First-principles data

Crystal, System, Method, Remark, non-dissociative adsorption energy (negative if bound) [eV]
OH-terminated monoclinic HfO2(-111) (2.3 terminal and 2.3 bridging OH nm⁻²), "bis(ethylcyclopentadienyl)ruthenium adsorbed on a full inhibitor layer of (dimethylamino)trimethylsilane (bound by SiMe3(NMe2) + H* → SiC3H9* + C2H7N; 3.1 per nm²), less one molecule per cell,, 1.31 nm² cell", rev-vdW-DF2//r2SCAN+rVV10, not checked against measurements; the reference layer relaxed to a lower form, -0.43
amorphous SiO2 with 4.1 OH/nm², "MoO2Cl2 adsorbed on a full inhibitor layer of benzoic acid (bound by PhCOOH + OH* → C7H5O2* + H2O; 3.4 per nm²), 1.45 nm² cell", optB88-vdW//r2SCAN+rVV10, not checked against measurements; one patch of a glass that a learned potential made; the slab has a lower form, -0.57
clean (0001) facet of Ru, "tricarbonyl(trimethylenemethane)ruthenium adsorbed on a full inhibitor layer of phenylphosphonic acid (bound by PhPO3H2 → PC6H6O3* + ½ H2; 1.9 per nm²), 1.57 nm² cell", r2SCAN+rVV10, not checked against measurements, -0.67
clean (111) facet of Cu, "Co(CO)3(NO) adsorbed on a full inhibitor layer of butanethiol (bound by BuSH → C4H9S* + ½ H2; 6.1 per nm²), 1.48 nm² cell", optB88-vdW//r2SCAN+rVV10, not checked against measurements, -0.44
bare amorphous Al2O3, "tricarbonyl(2,3-dimethylbutadiene)ruthenium adsorbed, 1.11 nm² cell", HSE06-D3(BJ)//r2SCAN+rVV10, not checked against measurements; one patch of a glass that a learned potential made, -1.25
bare TiN(100), "(cyclopentadienyl)tris(dimethylamido)zirconium adsorbed, 1.16 nm² cell", r2SCAN+rVV10, not checked against measurements; crowded by its periodic images, -2.45
clean (110) facet of W, "tetrakis(dimethylamido)hafnium adsorbed on a full inhibitor layer of phenol (bound by phenol → C6H5O* + ½ H2; 2.7 per nm²), 1.48 nm² cell", optB88-vdW//r2SCAN+rVV10, not checked against measurements, -1.19
clean (110) facet of Mo, "(tert-butylimido)tris(dimethylamido)tantalum adsorbed on a full inhibitor layer of aniline (bound by aniline → C6H6N* + ½ H2; 2.6 per nm²), 1.54 nm² cell", r2SCAN+rVV10, not checked against measurements, -0.95